Calculated properties

Q: What does r²SCAN give for Cs₂LiSbI₆ (Fm3̄m) (-1.5% biaxial strain in the (001) plane)?
A: The orientationally averaged effective hole mass (harmonic average) is 0.877 m₀, the elastic strain energy is 1.760 meV per atom and the mean in-plane stress (negative in compression) is -0.457 GPa.

Task: estimate the PBEsol result for WCrB₈ (C2/m) (+2.4% biaxial strain in the (010) plane, other dimensions held).
Answer: calculated band gap 0.0 eV

Task: estimate the PBEsol result for B₄NPSb₂ (R3m) (at 1 GPa).
Answer: electronic DOS in a window of about ±0.2 eV centered on the Fermi energy 0.082 states/eV per atom

Q: What does PBE give for Mo2Co (Fm-3m) (at 10 GPa)?
A: The volume is 15 Å^3/atom.

Q: What does PBEsol give for W3AlC2 (P63/mmc)?
A: The volume is 12 Å^3/atom.

Q: What does PBEsol give for Al₃N₂As (Imm2)?
A: The enthalpy of formation is -0.9 eV per atom.

Task: estimate the WC result for KLaZrTiO6 (P2/m) (remark: doubtful).
Answer: electron effective mass m* 0.70 m₀

Q: What does PBE give for Ga₂AlAs₂Sb (I4̄m2) (+1% biaxial strain in the (001) plane, other dimensions held)?
A: The lowest zone-center optical phonon frequency (negative if imaginary) is 58.77 1/cm.

Q: What does r²SCAN give for As2GaAlN4 (P3m1)?
A: The enthalpy of formation is 0.0 eV per atom.

Task: estimate the PBE+U result for Ba₂Mn₂VF₁₂ (P1̄).
Answer: magnetization M 0.6 μB per atom

Q: What does PBE+D3(BJ) give for ordered WSe₁.₂₅Te₀.₇₅ (Cm)?
A: The calculated band gap is 0.8 eV.

Q: What does PBEsol give for Pb2ZrTiO6 (I4mm) (-1.6% biaxial strain in the (001) plane)?
A: The unit cell dimension a is 5.579 Å, the lattice constant c is 8.534 Å, the ρ is 8.121 g/cm3, the average nearest-neighbor distance ⟨d_NN⟩ is 2.033 Å, the shortest bond length from Ti to its first coordination sphere is 1.815 Å and the distance from titanium to the furthest atom in its first coordination sphere is 2.310 Å.

Task: estimate the PBEsol result for rhombohedral BaTiO₃ (+3% biaxial strain in the (0001) plane).
Answer: strain along the (0001) plane normal -0.765 %

Q: What does r²SCAN give for BaSrZr₂O₆ (P4/mmm) (+1.2% biaxial strain in the (001) plane)?
A: The strain along the (001) plane normal is -0.567 %.

Task: estimate the MACE-MPA-0 (machine-learned potential) result for SrNdZnTaO6 (F-43m) (remark: not the ground state).
Answer: enthalpy of formation -2.8 eV per atom

Q: What does PET-OMAD-S+D3(BJ) (machine-learned potential) give for HfZrSSe₃ (P3m1)?
A: The volume is 22 Å^3/atom.

Task: estimate the PBE result for BaTe3 (P-421m) (+2.4% uniaxial strain along [100]).
Answer: calculated band gap 0.7 eV

Task: estimate the BLYP result for W4VN5 (I4/m).
Answer: magnetization M 0.2 μB per atom

Task: estimate the r²SCAN result for ordered NbSe₀.₂₅Te₁.₇₅ (Pm) (remark: doubtful).
Answer: electronic DOS in a window of about ±0.4 eV centered on the Fermi energy 0.682 states/eV per atom

Task: estimate the HSEsol result for MoVS3Te (P3m1).
Answer: calculated band gap 0.0 eV

Task: estimate the rSCAN result for antifluorite Li₂Te (remark: without LO-TO splitting).
Answer: highest Γ-point phonon frequency 299 1/cm

Task: estimate the GW (G0W0 from PBE) result for MgO (Fm3̄m) (at 3 GPa).
Answer: calculated min. direct gap 7.550 eV
In the lab, MgO (rock salt, Fm-3m) at ambient pressure shows a band gap of 7.7 eV.

Task: estimate the r²SCAN result for PdAu (P4/nmm) (remark: doubtful: the average over energy may be far from the value at the Fermi level itself, and can even change the other way).
Answer: electronic DOS in a window of about ±0.4 eV centered on the Fermi energy 0.704 states/eV per atom

Q: What does r²SCAN give for LaYNb₂O₈ (P2) (-0.75% biaxial strain in the (100) plane) (remark: doubtful: the result may have an error that comes from the set-up or the analysis)?
A: The distance from niobium to the furthest atom in its first coordination sphere is 2.264 Å.